Simulation summary

Task: estimate the PBEsol on r²SCAN geometries result for Ca on Ru's site in RuSi (space group Pm-3m) (remark: not checked against measurements; may not be converged with the cell's size).
Answer: solution energy (against bulk Ca and bulk Ru) 4.04 eV

Q: What does r²SCAN give for an extra Pt atom in amorphous Ru37Ta37N26 (relaxed from the largest voids, mean over sites) (remark: not checked against measurements; a learned potential made the glass)?
A: The solution energy (against bulk Pt) is 0.25 eV.

Q: What does HSE06 on r²SCAN geometries give for an excess Ni atom in non-crystalline La2O3 (charge +3, Fermi level at the gap centre, ⟨lowest-energy site⟩ averaged over the simulation cells) (remark: not checked against measurements; a learned potential made the glass; the glass settled further in some cells)?
A: The solution energy (against a free Ni atom) is -2.23 eV.

Q: What does PBEsol on r²SCAN geometries give for an Os_{i} center in MoC (space group P-6m2) (remark: not checked against measurements; it pushes an atom of Mo off its site)?
A: The solution energy (against bulk Os) is 9.52 eV.

Task: estimate the RPBE on rescaled r²SCAN geometries result for the bound P–vacancy pair, with the vacancy on the Si site, in CoSi (space group P213) (P adjacent to 7 Co and 6 Si, including the cost of creating the vacancy, PH3 as P source with H2 as by-product, elemental reservoir for the removed Si) (remark: not checked against measurements).
Answer: solution energy (without zero-point energy) 0.66 eV and solution energy (with zero-point energy from r2SCAN) 0.49 eV

Task: estimate the PBEsol on r²SCAN geometries result for Ag on Ta's site in TaN (space group P-62m) (the lowest of the inequivalent sites, rich limits set by the pure elements or spontaneous vacancies, ignoring other compounds) (remark: not checked against measurements; may not be converged with the cell's size).
Answer: solution energy (Ta-rich, Ag from bulk Ag) 4.45 eV and solution energy (N-rich, Ag from bulk Ag) 1.76 eV

Task: estimate the r²SCAN result for the bound S–vacancy pair, with the vacancy on the Ni site, in Ni3Si (space group Pm-3m) (S coordination: 11 Ni + 1 Si, one Si shifted from Si site to Ni site, includes vacancy creation, reference states: gaseous S2 for S, pure element for removed Ni) (remark: not checked against measurements).
Answer: solution energy (without zero-point energy) 1.62 eV and solution energy (with zero-point energy) 1.63 eV

Q: What does optB86b-vdW on r²SCAN geometries give for a Ti_{Nb} center in NbSi2 (space group P6222) (chemical potentials bounded by the elemental phases or spontaneous vacancy formation, competing compounds not considered) (remark: not checked against measurements)?
A: The solution energy (Nb-rich, Ti from bulk Ti) is -0.11 eV and the solution energy (Si-rich, Ti from bulk Ti) is -1.71 eV.

Task: estimate the optB86b-vdW on r²SCAN geometries result for Zn on Al's site in IrAl (space group Pm-3m) (remark: not checked against measurements).
Answer: solution energy (against bulk Zn and bulk Al) 0.85 eV

Q: What does r²SCAN give for a Bi_{Nb} center in NbAl3 (space group I4/mmm) (chemical potentials bounded by the elemental phases or spontaneous vacancy formation, competing compounds not considered) (remark: not checked against measurements)?
A: The solution energy (Nb-rich, Bi from bulk Bi) is 6.29 eV and the solution energy (Al-rich, Bi from bulk Bi) is 4.37 eV.

Task: estimate the r²SCAN result for S trapped at a vacancy of Sc in ScAl (space group Pm-3m) (S next to 7 Sc and 3 Al, one Al atom moved from its own site to a site of Sc, including the vacancy's formation, S taken from S2 gas, removed Sc referred to the pure element) (remark: not checked against measurements).
Answer: solution energy (without zero-point energy) -0.31 eV and solution energy (with zero-point energy) -0.29 eV

Q: What does DD-PBE0 on r²SCAN geometries give for an extra Ni atom in amorphous Y2O3 (charge +1, Fermi level at mid-gap, mean over cells' lowest sites) (remark: not checked against measurements; a learned potential made the glass; the glass settled further in some cells)?
A: The solution energy (against a free Ni atom) is -3.32 eV.